When Ba₂LuNbO₆ (Fm-3m) is calculated with HSE06 hybrid DFT, the computed energy gap is 4.53 eV.